HSE06@PBE gives Mo2S3Te (P3m1, #156) a computed band gap E_g of 0.75 eV. PBE0@PBE predicts that Pb2LaNbO6 (Pmm2, #25) (-3% uniaxial strain along [001], other dimensions held) has a computed band gap E_g of 3.52 eV. rSCAN gives CaBrCl (P2/m) (+1.2% biaxial strain in the (001) plane) a computed band gap E_g of 5.40 eV. GGA-PBE predicts that spinel tricobalt tetroxide (+1.5% biaxial strain in the (001) plane) (remark: doubtful) has a computed band gap E_g of 0.00 eV.